Calculated properties

DFT (r2SCAN) run on YLuCl₆ (yttrium lutetium chloride) (No. 225) finished: energy of formation = -2.51 eV/atom
GW (G0W0 from r2SCAN) run on KLiCu₂Br₄ (potassium lithium copper bromide) (No. 23), (001)-oriented surface, 8.3 Å thick layer finished: theoretical smallest direct gap = 5.045 eV
PBEsol+D3(BJ) run on InGaSTe (Pm), neutral In vacancy (next to 1 In and 3 Te), 32-atom cell, from the pure elements (remark: doubtful: it includes the strain energy of another functional's geometry) finished: defect formation energy = 2.47 eV
DFT (r2SCAN) run on NbSrNO₂ (No. 46), Ge_N defect, site fraction 1/6 finished: substitution energy = 5.58 eV
HISS run on NaCl-type thorium mononitride(001) surface, 12.8 Å thick layer (remark: doubtful: it includes the strain energy of another functional's geometry) finished: surface energy = 1.33 J/m2
r2SCAN+rVV10 run on Fe5PtPd2Ni2 (P4mm) finished: density of states within about 0.4 eV of the Fermi level = 0.667 states/eV per atom, spin polarisation near the Fermi level = -59.09 %, largest spin moment on one atom = 3.209 μB
DFT (LDA) run on Sc₆Zn₂Cd₃Si (scandium zinc cadmium silicide) (No. 38) finished: density of states within about 0.4 eV of the Fermi level = 0.814 states/eV per atom
r2SCAN+D3(BJ)-ATM run on bismuth orthoborate (BiBO₃) (No. 14), Hf_Bi defect, site fraction 1/8 finished: substitution energy = -4.93 eV